HSE predicts that the neutral v$_\text{Ge}$ defect (site 1 of 6) in Sn$_3$Ge$_3$Si in P1 (42-atom supercell, referenced to the pure elements) (remark: doubtful: it includes the strain energy of another functional's geometry) has a defect formation energy of 2.30 eV.
r²SCAN predicts that the neutral Mn$_\text{Ga}$ defect in MnRuNiGa in F$\bar{4}$3m (32-atom supercell, referenced to the pure elements) has a defect formation energy of 0.74 eV.
PET-OMAD-S (machine-learned potential) predicts that the neutral v$_\text{Si}$ defect (site 4 of 5) in Nb$_5$Mo$_5$Si$_6$ in P1 (32-atom supercell, referenced to the pure elements) has a defect formation energy of 3.83 eV.
SevenNet-0 (machine-learned potential) predicts that the neutral Si$_\text{Ge}$ defect (site 3 of 3) in Ge$_3$Si in Pmc2$_1$ (32-atom supercell, Ge-rich conditions) has a defect formation energy of 0.02 eV.
GGA-PBEsol predicts that the neutral v$_\text{Ga}$ defect (next to 4 As) in InGa$_2$N$_2$As in P3m1 (48-atom supercell, referenced to the pure elements) (remark: doubtful) has a defect formation energy of -0.39 eV.
r²SCAN gives the neutral v$_\text{Mn}$ defect in TaMn$_2$Ga in Fm$\bar{3}$m (32-atom supercell, referenced to the pure elements) (remark: doubtful) a defect formation energy of 1.21 eV.
r²SCAN+SOC predicts that a neutral Se-on-I antisite in Mo3Se3I in R-3 (28-atom cell, from the pure elements) (remark: doubtful: it includes the strain energy of another functional's geometry) has a defect formation energy of 0.20 eV.
r²SCAN+rVV10 gives the neutral As$_\text{Ga}$ defect (site 1 of 6) in Ga$_8$As$_5$Sb$_3$ in Pmm2 (32-atom supercell, referenced to the pure elements) a defect formation energy of 2.04 eV.
vdW-DF3-opt2 gives the neutral Sc$_\text{i}$ defect in YScN$_2$ in C2/m (32-atom supercell, referenced to the pure elements) a defect formation energy of 4.89 eV.
PET-MAD-S 1.6 (machine-learned potential) gives a neutral Nb-on-Al antisite in YNb2Al4 in I4/mmm (28-atom cell, from the pure elements) a defect formation energy of 1.54 eV.
TM gives a neutral Sc vacancy (site 2 of 2) in Sc4SnC2Se in P-6m2 (32-atom cell, from the pure elements) (remark: doubtful: it includes the strain energy of another functional's geometry) a defect formation energy of 5.88 eV.
AM05 predicts that the neutral v$_\text{Cr}$ defect (8-fold site) in Cr$_8$Ru in I4/mmm (27-atom supercell, Ru-rich conditions) (remark: doubtful: it includes the strain energy of another functional's geometry) has a defect formation energy of 2.89 eV.